Calculated properties

Al2InP3 [P6322], (10-10) plane strained biaxially by -3.6%, remaining dimensions unchanged; DFT (PBEsol) (remark: doubtful); lowest optical-branch frequency at the BZ center (negative for an imaginary mode) 74.03 cm^-1
AlLaPt [P4/nmm]; MACE-MPA-0 (machine-learned potential); lowest optical-branch frequency at the BZ center (negative for an imaginary mode) 60.76 cm^-1
SiGe7 [I-42m]; DFT (PBEsol); lowest optical-branch frequency at the BZ center (negative for an imaginary mode) 76.08 cm^-1; mean phonon thermal conductivity κph at a temperature of 300 K 37.55 W/m·K; κL perpendicular to c at 300 K 37.98 W/m·K; lattice thermal conductivity parallel to c (300 K) 36.70 W/m·K; isotopically pure lattice thermal conductivity κ_pure at 300 K, averaged over x, y and z 41.58 W/m·K
ZrGeO4 [Cmmm], +1.5% biaxial strain in the (001) plane; DFT (PBEsol); lowest optical-branch frequency at the BZ center (negative for an imaginary mode) 140.4 cm^-1; mean phonon thermal conductivity κph at a temperature of 300 K 14.50 W/m·K; isotopically pure lattice thermal conductivity κ_pure at 300 K, averaged over x, y and z 14.69 W/m·K
AlNb2Mo3 [Cmmm]; HSE06 hybrid DFT; lowest optical-branch frequency at the BZ center (negative for an imaginary mode) 117.6 cm^-1
Pb2MnI6 [P-31m]; r2SCAN+rVV10; lowest optical-branch frequency at the BZ center (negative for an imaginary mode) 13.26 cm^-1
Ca2SeTe [P-6m2]; vdW-DF3-opt2; lowest optical-branch frequency at the BZ center (negative for an imaginary mode) 66.01 cm^-1
bismuthinite (Bi2S3) [Pnma], +2.4% shear strain between [010] and [100]; PET-OMat-S+D3(BJ) (machine-learned potential); lowest optical-branch frequency at the BZ center (negative for an imaginary mode) 25.31 cm^-1
CsAgPtF6 [P312]; DFT (PBEsol); lowest optical-branch frequency at the BZ center (negative for an imaginary mode) 32.68 cm^-1; ⟨ε∞⟩ 2.441; directionally averaged long-wavelength refractive index 1.562; refractive index difference ne − no -0.139
Rh3Ir [Pm-3m], [001] axis strained by +3%, remaining dimensions unchanged; PET-OMat-S (machine-learned potential); lowest optical-branch frequency at the BZ center (negative for an imaginary mode) 124.5 cm^-1
Zn2HgAsI3 [Pm], ε_biax = +1.6% in the (010) plane; r2SCAN meta-GGA; lowest optical-branch frequency at the BZ center (negative for an imaginary mode) 23.73 cm^-1
NaH2N [P-421m], ε_biax = -1% in the (001) plane; PBEsol+D3(BJ); lowest optical-branch frequency at the BZ center (negative for an imaginary mode) 160.9 cm^-1
SrSbBiO6 [P312]; SevenNet-0 (machine-learned potential); lowest optical-branch frequency at the BZ center (negative for an imaginary mode) 97.41 cm^-1
NbBrCl [P3m1], lattice parameters set to VBrCl values; rVV10 (remark: doubtful: a missing or small moment may come from starting with too little spin, or none); lowest optical-branch frequency at the BZ center (negative for an imaginary mode) 159.6 cm^-1
hafnium diselenide [Pnma]; r2SCAN meta-GGA; lowest optical-branch frequency at the BZ center (negative for an imaginary mode) 20.14 cm^-1
Ca2La4Sn2AsN [I4/mmm]; HSE06 hybrid DFT; lowest optical-branch frequency at the BZ center (negative for an imaginary mode) -35.66 cm^-1